Crystal & Space group & Case & Theory & Remark & Result \\
\hline
amorphous indium-gallium oxide (1:5 In:Ga) & - & Ga atom (bonded to 5 O; 3.94 Å from the defect) at an O vacancy holding two H (charge 0; as two H on metals; the missing O was bonded to 3 Ga; nearest metals Ga at 1.9 Å, Ga at 2.0 Å, Ga at 2.1 Å, Ga at 3.7 Å and Ga at 3.9 Å) & r2SCAN & not checked against measurements; a learned potential made the glass; with the core hole its sign may differ & ΔE$_{B}$(Ga 1s, initial state) with respect to the pristine-film Ga average 0.06 eV; initial-state Ga 1s core-level shift (CLS) from the same atom's binding energy in the pristine structure 0.08 eV \\
vapor-phase ligand metathesis of Rh(CH$_{3}$)F$_{5}$ with Al(CH$_{3}$)$_{3}$ giving Rh(CH$_{3}$)$_{2}$F$_{4}$ and Al(CH$_{3}$)$_{2}$F & - & - & transition-state theory with Eckart tunneling on r2SCAN-D4//ωB97X-D3(BJ) & not checked against measurements; in ωB97M-V at 300 °C it's limited by collisions, so only an upper bound; a species has a lower, rearranged form; needs a change of spin, so may be far slower; a far lower saddle may exist; overstated, as the saddle lies below the reactants; the pair may be trapped as a complex; a path in another spin may be far faster; a species is a high-lying quartet, not what would really form & log₁₀ of the high-pressure limiting rate coefficient in cm³ molecule⁻¹ s⁻¹ for the quartet channel at 100 °C -9.5; log₁₀ of the high-pressure limiting rate coefficient in cm³ molecule⁻¹ s⁻¹ for the quartet channel at 200 °C -9.5; log₁₀ of the high-pressure limiting rate coefficient in cm³ molecule⁻¹ s⁻¹ for the quartet channel at 300 °C -9.4; log₁₀ of the high-pressure limiting rate coefficient in cm³ molecule⁻¹ s⁻¹ for the quartet channel at 400 °C -9.4 \\
Ge(110)-Cl surface & - & neutral As atom on Ge's site, 1.36 nm² cell & rev-vdW-DF2//r2SCAN+rVV10 & r2SCAN+rVV10 missed its lab check; includes the strain of a crowded layer; its electronic state is in doubt & subsurface segregation energy from layer 6 to layer 3, negative if favored -0.13 eV \\
dissociation of adsorbed MoBr$_{4}$ into adsorbed MoBr$_{3}$ and Br on CO-precovered Mo(110) (10.7 CO per nm²) & - & 1.12 nm² cell & RPBE//rev-vdW-DF2 & the clean surface's value is doubtful; it binds differently on the clean surface & coverage-induced shift of the transition-state energy from its clean-surface value, both relative to the gas phase 5.16 eV \\
α-quartz silica & - & $\mathrm{P_{Si}}$–$\mathrm{H_{i}}$ complex, net spin 0 μB at charge 0 and 1 μB at charge -1 & HISS & one charge is never the lowest (negative U); one vibration describes it poorly; from an extrapolated curve; such barriers missed their lab check, and real ones can be far lower & nonradiative electron capture barrier in the Marcus approximation, charge state 0 before capture 0.48 eV; nonradiative hole capture barrier in the Marcus approximation, charge state -1 before capture 1.93 eV \\
reaction AlH(CH3)2* → AlH(CH3)* + CH3* on Al/Ni-terminated NiAl(110) precovered with 3.0 Me-amd per nm² & - & 1.64 nm² cell, Me-amd: N,N'-dimethylacetamidinate & RPBE//rev-vdW-DF2 & the barrier may be too high, as the path starts above the reactants' lowest state; the layer rearranges into a higher form than its reference, and a lower one may exist; the reactant is unbound in this method, so this means little & barrier height from the adsorbed reactant to the transition state 0.40 eV \\
amorphous WO3 & - & one N2 molecule, at one cell's bottleneck, centred 3.27 Å from the nearest atom of the undisturbed glass, closest contact N to O 3.15 Å & rev-vdW-DF2 on r2SCAN+rVV10 geometries & not checked against measurements; a learned potential made the glass; its cells are open ones, with large voids; the gas only turns or shifts at the saddle; a lower path may be missing; the top is approximate, as no saddle converged & gas permeation barrier, taken as the maximum insertion energy along the easiest path through the glass with respect to the free gas -0.14 eV; percolation barrier for diffusion through the glass, measured from the deepest site 0.12 eV \\
GaAs & F-43m & Ni on Ga's site at the Ga core of the perfect 60° dislocation, Burgers vector 1/2⟨110⟩, line along ⟨110⟩, glide plane (111), core structure: glide set, with a 5/7 ring and a single period, one defect per 16.0 Å of line & r2SCAN & this method missed its lab check in Si; includes the potential of a charged line, which depends on the cell & dislocation binding energy for a Fermi level 0.16 eV above the valence band maximum, positive if attractive 0.76 eV; dislocation binding energy for a Fermi level 0.72 eV above the valence band maximum, positive if attractive 0.56 eV \\